1. bulk LaCl3 in P63/m, etch reaction LaCl3(s) + 2 CH3COOH(g) → LaCl(CH3COO)2(g) + 2 HCl(g): RPBE//r²SCAN+rVV10 (remark: only r2SCAN+rVV10 has a lab check's verdict) net reaction energy per atom removed 1.29 eV
2. CuCl(110), reaction Cu* + Cl* + CO(g) → Cu vacancy + CuCl(CO)(g) at a top Cu atom (originally bonded to 3 Cl), 1.60 nm² cell: RPBE//r²SCAN+rVV10 (remark: not checked against measurements; the whole slab distorted, so it may not be the real surface) net reaction energy per atom removed -0.36 eV
3. bulk SnF4 crystal in I4/mmm, etch reaction SnF4(s) + 2 N2H4(g) → SnF4(N2H4)2(g): RPBE//r²SCAN+rVV10 (remark: only r2SCAN+rVV10 has a lab check's verdict) net reaction energy per atom removed -1.43 eV
4. ScF3(100), fivefold site, reaction Sc* + 3 F* + 3 Ga(NMe2)3(g) → Sc vacancy + Sc(NMe2)3(g) + 3 GaF(NMe2)2(g) at a top Sc atom (originally bonded to 5 F), 1.62 nm² cell: ωB97M-V//r²SCAN+rVV10 (remark: r2SCAN+rVV10 missed its lab check on which materials etch; includes a rearrangement of the surface; the vacancy's form may be peculiar to r2SCAN+rVV10) net reaction energy per atom removed 7.49 eV
5. HfF4(-111), reaction Hf* + 4 F* + 2 SiH4(g) → Hf vacancy + HfH2F2(g) + 2 SiH3F(g) at a top Hf atom (originally bonded to 6 F), 1.78 nm² cell: HSE06-D3(BJ)//r²SCAN+rVV10 (remark: r2SCAN+rVV10 missed its lab check on which materials etch) net reaction energy per atom removed 4.90 eV
6. CuBr(110), reaction Cu* + Br* + 2 CO(g) → Cu vacancy + CuBr(CO)2(g) at a top Cu atom (originally bonded to 3 Br), 1.78 nm² cell: HSE06-D3(BJ)//r²SCAN+rVV10 (remark: not checked against measurements; the whole slab distorted, so it may not be the real surface) net reaction energy per atom removed 0.97 eV
7. α-PdCl2(110), reaction Pd* + 2 Cl* + HNMe2(g) → Pd vacancy + PdCl(NMe2)(g) + HCl(g) at a top Pd atom (originally bonded to 4 Cl), 1.55 nm² cell: RPBE//r²SCAN+rVV10 (remark: r2SCAN+rVV10 missed its lab check on which materials etch; another spin state is close in energy) net reaction energy per atom removed 2.52 eV
8. bulk CdF2 crystal in Fm-3m, etch reaction CdF2(s) + 2 NH3(g) → CdF2(NH3)2(g): HSE06-D3(BJ)//r²SCAN+rVV10 (remark: only r2SCAN+rVV10 has a lab check's verdict) net reaction energy per atom removed 1.45 eV